Calculated properties

compound	space group	system	functional	remark	Ti 2p binding energy minus that of titanium substituting for molybdenum in charge state -2 [eV]
2H-MoS2	P63/mmc	Ti on Mo's site, 2H polytype, at the measured lattice, charge 0, atom: Ti with 6 S at 2.40 to 2.41 Å, part of the defect	PBEsol ΔSCF on r²SCAN geometries	such values missed their lab check, which had only other elements; less sure, as charge may have moved towards the hole	0.77